First-principles data

formula	space group	case	method	remark	result
Ca3InGa	-	(001) slab, t_film ≈ 8 Å, surface ∥ parent {110}_tet, Y replacing the outermost Ca	DFT (PBEsol)	-	average distance from each atom to its closest neighbor 3.100 angstrom; z_max − z_min of the atomic positions 5.529 angstrom; nearest-neighbor distance between a substituted site and the rest of the film 2.937 angstrom
Rb2TcCl2Br4	I4/mmm, no. 139	(1 0 1) surface, 5.8 Å thick layer	DFT (PBEsol)	-	DOS near E_F (about ±0.2 eV) 1.466 states/eV per atom
CoNiAs	P-62m	(10-10) surface, 15.6 Å film	AM05	-	vacuum work function 4.50 eV
Mg3SeTe2	Cc, no. 9	(0 1 0) surface, 13.3 Å thick layer	DFT (r2SCAN)	-	valence band maximum below the vacuum level 6.04 eV
TaWMo5	I4mm, no. 107	Ti incorporated on the Mo sublattice (TiMo) (site 1 of 5), 1-in-25 replacement	r2SCAN+D3(BJ)	-	energy of substitution 0.09 eV
Ca2Mg6Y	P6/mmm, no. 191	(10-10) surface, 7.9 Å thick layer	HSEsol	doubtful	DOS near E_F (about ±0.2 eV) 0.784 states/eV per atom
MgBiO3	R3, no. 146	Pb incorporated on the Bi sublattice (PbBi) (site 1 of 2), doped with 7.14% lead	DFT (r2SCAN)	-	calculated largest energy gap near the Fermi level 0.729 eV; calculated ε(lowest unoccupied) − ε(highest occupied) 0.000 eV
Mn2ZnC	R3m	(11-20) surface, 7.0 Å film	DFT (r2SCAN)	-	net spin moment 1.40 μB/atom
WMo4Si3	I4/mcm	-	DFT (PBEsol)	-	stiffness matrix element C33 438.7 GPa; stiffness matrix element C44 110.5 GPa; ν_VRH 0.285; polycrystalline longitudinal elastic wave velocity v_l 6.752 km/s; polycrystalline transverse sound velocity 3.703 km/s; elastic Debye temperature θ_D 508.6 K
Cs2NiPo2	Immm, no. 71	(0 1 0) surface, 12.6 Å thick layer	DFT (PBEsol)	-	vacuum work function 3.34 eV
β-CeZnPO	-	N incorporated on the O sublattice (NO), 1-in-8 replacement	SevenNet-0 (machine-learned potential)	-	energy of substitution 2.96 eV
ZnCrNiO4	Imma	S substituting for O (next to 1 Cr, 2 Ni and 1 Zn), 1 in 16	DFT (PBEsol)	-	DOS near E_F (about ±0.4 eV) 0.407 states/eV per atom; spin polarization P close to the Fermi level 85.72 %; total magnetization of the cell 16 Bohr magnetons; largest local magnetic moment (spin contribution) 2.327 Bohr magnetons